Calculated properties

## MgAl2O4 spinel, cadmium substituting for aluminum
HSE results
remark: a lower state may be missing; the host's gap may be too narrow; not checked against measurements
(+/0) defect level above the top of the valence band: 1.01 eV
(+/0) defect level below the bottom of the conduction band: 6.17 eV
(0/-) defect level above the top of the valence band: 1.58 eV
(0/-) defect level below the bottom of the conduction band: 5.60 eV

## SiC (#216), Ga substituting for Si at the C core of a 90° Shockley partial, Burgers vector 1/6⟨112⟩, line along ⟨110⟩, glide plane (111), core structure: glide set, with the double-period reconstruction, one defect per 12.3 Å of line
r²SCAN results
remark: this method missed its lab check in Si
binding energy to the dislocation in charge state -1 (positive = attractive): 0.53 eV
binding energy to the dislocation in charge state 0 (positive = attractive): 0.78 eV

## hydroxylated α-cristobalite SiO2(101) (single silanols, 4.9 OH/nm²), band of the antisymmetric C-H stretch of CH3 bonded to C (one mode per cell) at the reacting site after the step Hf-O-H* + ZnEt2 → Hf-O-ZnEt* + C2H6 (earlier: HfCl4 binds at O-H and loses Cl as HCl, then H2O replaces the grafted group's Cl with OH, releasing HCl (three times)), 1.6 nm² cell
GGA-PBEsol results
remark: not checked against measurements; another conformer than in r2SCAN+rVV10; the product may have lower forms
integrated IR absorption intensity per cell, polarised along the surface normal: 0.5 km/mol

## α-Al2O3, defect pair of a vacant oxygen site and gallium substituting for aluminum, net spin 1 μB at charge +1 and 0 μB at charge 0
r²SCAN results
remark: one charge is never the lowest (negative U); such values missed their lab check
FWHM at 0 K of the luminescence from electron capture by a centre of charge +1: 0.64 eV

## H-covered Ru(0001) (θ = 1 ML, fcc sites), C atom (in a molecule with no bond to the surface; bonded to 3 H and O; 3.7 Å above the adsorbate-free surface's top heavy atom; one of 3 alike) of intact adsorbed Hf(OMe)4, coverage 0.99 per nm²
r2SCAN ΔSCF on r2SCAN+rVV10 geometries results
remark: not checked against measurements; the hole is probably overscreened in this small cell
core-level C 1s binding-energy shift (relative to C bonded to 3 H and O in gaseous Hf(OMe)4, after adding the adsorbate-free surface's work function): -1.00 eV
final-state (screening) part of the C 1s shift (relative to C bonded to 3 H and O in gaseous Hf(OMe)4, after adding the adsorbate-free surface's work function): -1.61 eV

## rhenium-doped 2H-MoSe2 (P63/mmc) at a doping level of 6.7×10²⁰ atoms/cm³ (4.17% Mo-site substitution), bulk layered crystal, periodic array of neutral dopants, at the undoped r2SCAN+rVV10 lattice, no spin-orbit coupling
r2SCAN on r2SCAN+rVV10 geometries results
remark: not checked against measurements
number of free electrons per dopant atom: 1

## IrO2 (#136), I bound to the O vacancy
RPBE on rescaled r2SCAN geometries results
remark: not checked against measurements; the small cell strains the interstitial, raising its energy
common logarithm of the vacancy content per matrix atom that puts half of the I in I–vacancy complexes at 100 °C: -60.2
common logarithm of the vacancy content per matrix atom that puts half of the I in I–vacancy complexes at 400 °C: -33.4
common logarithm of the vacancy content per matrix atom that puts half of the I in I–vacancy complexes at 800 °C: -21.0

## H-covered diamond(001)-2×1, neutral S atom on C's site, 1.01 nm² cell
r2SCAN+rVV10 results
remark: a carrier lies partly on the slab's underside; its electronic state is in doubt
Bader charge of the S atom (in the fourth atomic layer (under a dimer row)): 0.69 e
S Bader charge, sixth atomic layer: 0.59 e
Bader charge of the S atom (in the ninth atomic layer): 0.52 e

## Na+In co-substituted ZnO in the zinc blende structure (cation site fractions: Na 16.7%, In 16.7%), stress-free, one quasi-random Zn32Na8In8O48 cell
r2SCAN+rVV10 results
remark: not checked against measurements
a-axis lattice parameter: 4.677 angstrom

## protolytic elimination of HF from WF6 + HBr to form WBrF5 in the gas phase
CCSD(T)//ωB97X-D3(BJ) results
remark: the same calculation in ωB97M-V missed its lab check on activation energies; part of the path wasn't followed, so the barrier may be higher; its basis overbinds saddles with such heavy atoms, so the barrier is probably too low
enthalpy of the singlet transition state relative to the separated reactants at 298 K: 110.1 kJ/mol

## adsorbate-free Al(111), C atom (in C6O5W; bonded to W, and to 3 Al of the surface) of reacted W(CO)6 (split into C6O5W (on Al) and O (on Al)), coverage 0.91 per nm²
RPBE ΔSCF on r2SCAN+rVV10 geometries results
remark: its lab check passed, but had no case like this; other products may be lower
C 1s core-level binding energy relative to EF (calibrated against one experimental peak): 281.66 eV

## amorphous InGaZnO4 with 6.9 OH/nm², band of the skeletal bend at N bonded to two C and Si (mixed with the torsion of CH3 bonded to C; skeletal bend at CH2 bonded to C and N; the lower in wavenumber of 2 such; one mode per cell) at the reacting site before the step O-H* + O-SiH2(NEt2)* → (O)2SiH2* + HNEt2 (earlier: SiH2(NEt2)2 binds at O-H and loses NEt2 as HNEt2), 1.2 nm² cell
r2SCAN+rVV10 results
remark: one small patch, and a learned potential made the glass
assigned motion's contribution to the vibrational band: 29 %

## bilayer with ZrSe2 below and ZrSSe above, AbC AcB stacking, ZrSSe layered Se-Zr-S from the bottom, sites lettered from the bottom, anions in capitals, strained to a common lattice
rev-vdW-DF2 results
remark: not checked against measurements
Δφ (electrostatic potential in vacuum, above minus below): 140.2 mV
interlayer shear mode (SM) frequency for rigid layers: 15.0 cm⁻¹
rigid-layer compressional mode frequency: 34.2 cm⁻¹

## MoN (#62), F_i migration
RPBE on rescaled r2SCAN geometries results
remark: not checked against measurements; the small cell strains the saddle, raising its energy
diffusion barrier along [010] without ZPE correction: 1.65 eV
energy barrier for [010] diffusion with zero-point vibrational energy from r2SCAN: 1.63 eV

## O vacancy near the SiO2/polar-Al0.25Ga0.75N interfaces, 2.7 Å into the amorphous SiO2 from interface 2, the N face, (000-1), of Al0.25Ga0.75N against SiO2, at a site bonded to 2 Si
HISS results
remark: one site in one model; one charge is only metastable; includes a wider rearrangement of the stack; not converged with the cell's size; the same calculation in HSE06 missed its lab check
thermodynamic charge-state transition energy (+2/+1) from the valence band top of Al0.25Ga0.75N: 4.75 eV

## gaseous TaF5(NH3), name: amminepentafluorotantalum
binary-encounter-Bethe (BEB) theory on G0W0 levels//ωB97X-D3(BJ) results
remark: not checked against measurements
total electron-impact ionization cross section at 15 eV: 0.0943 Å²
total electron-impact ionization cross section at 20 eV: 1.98 Å²
total electron-impact ionization cross section at 30 eV: 5.88 Å²
total electron-impact ionization cross section at 50 eV: 10.0 Å²
total electron-impact ionization cross section at 70 eV: 11.8 Å²
total electron-impact ionization cross section at 100 eV: 12.6 Å²